Calculated properties

* AgAlGeO₄ [I-4], ordering with I-4 symmetry, 33% of pairs unlike: DFT (LDA) (remark: doubtful: it includes the strain energy of another functional's geometry) formation energy -2.0 eV/atom
* Cs2SrSnGeTe4 [Cm]: mBEEF electron band mass 0.36 m₀